Calculated properties

We ran r2SCAN on C16 Ca5 Mg3 (Fmmm, orthorhombic) (remark: doubtful: the cell and its end members may not have kept one structure) and found that its ΔH_mix relative to MgC₂ (P42/mnm) and CaC₂ (P42/mnm) is 15.24 meV/atom.
We ran HISS on a (100) slab of Al1 B2 N2 P1 (I4̄m2, tetragonal) (d_slab = 7.4 Å) and found that its electron affinity χ is 3.69 eV.
We ran r2SCAN on a 2D form of Pb1 Te2 Zn1 (P3m1, trigonal) (1L nanosheet) (remark: doubtful: it includes the strain energy of another functional's geometry) and found that its formation energy is -0.34 eV atom⁻¹.
When a (100) slab of Cu1 Ni1 Rh1 Ta1 (I4̄m2, tetragonal) (d_slab = 5.7 Å) is calculated with WC, the workfunction is 4.36 eV.
When a (100) slab of Au1 Pd1 Si2 Sr1 (I4̄m2, tetragonal) (d_slab = 6.5 Å) is calculated with HSE06, the workfunction is 3.87 eV.
We ran PBEsol on Mg substituting for Ag (site 2 of 3) in Ag5 Pt3 (P4/mmm, tetragonal) (substituted fraction x = 1/20) and found that its density of electronic states g(E) within roughly 0.4 eV on either side of the Fermi level is 0.712 states/eV per atom.
We ran r2SCAN+rVV10 on B2 VRu (Pm-3m) (remark: doubtful: a missing or small moment may come from starting with too little spin, or none) and found that its density of electronic states g(E) within roughly 0.4 eV on either side of the Fermi level is 1.528 states/eV per atom.
When a (001) slab of K1 N1 O2 (P2₁/c, monoclinic) (d_slab = 10.1 Å) is calculated with HSE06, the electron affinity χ is 1.68 eV.
We ran PBEsol on PtNi2B (Cmcm) and found that its density of electronic states g(E) within roughly 0.4 eV on either side of the Fermi level is 0.709 states/eV per atom, its Voigt–Reuss–Hill shear modulus is 67.77 GPa, its Young's modulus (Voigt–Reuss–Hill average) is 186.7 GPa, its Poisson's ratio (Voigt–Reuss–Hill average) is 0.378, its aggregate compressional wave velocity VP is 5.153 km/s and its vt (polycrystal) is 2.284 km/s.
When Ba1 Ca8 Sr4 (C2/m, monoclinic) is calculated with HSE06 (remark: doubtful: it includes the strain energy of another functional's geometry), the formation energy is 0.02 eV atom⁻¹.
We ran r2SCAN+rVV10 on a 2D form of Cl2 Co1 O8 (R3̄, rhombohedral) (1L nanosheet) and found that its mean NN distance is 1.499 Å, its thickness t measured between outermost atomic centres is 6.302 Å and its cell length a is 4.748 Å.
When a neutral In-on-As antisite (site 2 of 2) in InGaAs2 (C222) (24-atom cell) is calculated with LAK (remark: doubtful: the moment doesn't fit the electron count, so bands are partly filled on this k-mesh), the net spin magnetisation per cell is 0.666 μ_B and the largest on-site spin moment is 0.116 μ_B.
When a (100) slab of F1 Mn1 O3 Sr2 (P4/nmm, tetragonal) (d_slab = 7.6 Å) is calculated with HSE12s (remark: not the ground state), the ionization potential is 5.20 eV.
When a neutral Nb-on-Ta antisite (site 2 of 2) in C1 N2 Nb2 Ta1 (P3m1, trigonal) (simulation box of 48 atoms) is calculated with optB88-vdW, the density of electronic states g(E) within roughly 0.4 eV on either side of the Fermi level is 0.324 states/eV per atom.
We ran r2SCAN on a sheet of FeGeOSe (Pca21) (2 layers) (remark: not the ground state; doubtful: the cells may differ in a second way, such as a distortion that only some of them made, so their differences needn't come from the stated change) and found that its calculated bandgap energy is 0.42 eV.
We ran HSE06 on F6 Fe1 Y1 (C2/m, monoclinic) and found that its calculated bandgap energy is 5.02 eV.
When a neutral In-on-Zn antisite in AgZn4In (F-43m) (24-atom cell) is calculated with r2SCAN (remark: doubtful), the density of electronic states g(E) within roughly 0.4 eV on either side of the Fermi level is 0.321 states/eV per atom.
When a (010) slab of Ca2 Ge1 Rh1 Sn1 (C2/m, monoclinic) (d_slab = 6.6 Å) is calculated with r2SCAN, the surface energy σ is 1.09 J m-2.
We ran LDA on a (112̄0) slab of Cl6 Ge1 K1 V1 (P312, trigonal) (d_slab = 9.8 Å) and found that its workfunction is 5.35 eV.
We ran SevenNet-0 (machine-learned potential) on the (10-10) surface of HfMn2 (P63/mmc) (8.4 Å film) and found that its surface energy σ is 2.08 J m-2.
We ran HSE06 on Au substituting for Zn in ilmenite-type ZnSiO3 (R-3) (1 in 8) and found that its calculated largest gap near EF is 2.121 eV, its calculated occupied-unoccupied gap is 1.552 eV, its net spin magnetisation per cell is 1 μ_B and its largest on-site spin moment is 0.602 μ_B.
When the (11-20) surface of LiSrP (P63/mmc) (6.5 Å film) is calculated with HSE06, the mean NN distance is 2.587 Å, the z_max − z_min of the slab's atomic positions is 4.857 Å and the minimum interatomic distance is 2.304 Å.
We ran LDA on a (0001) slab of Ni3 S2 (R32, rhombohedral) (d_slab = 7.0 Å) (remark: doubtful: it includes the strain energy of another functional's geometry) and found that its surface energy σ is 1.75 J m-2.
When Sn substituting for Mg (next to 3 Mg, 1 Pd and 3 Rh) in Mg6 Pd1 Rh2 (P3̄m1, trigonal) (substituted fraction x = 1/24) is calculated with MACE-MPA-0 (machine-learned potential), the substitutional energy is -0.27 eV.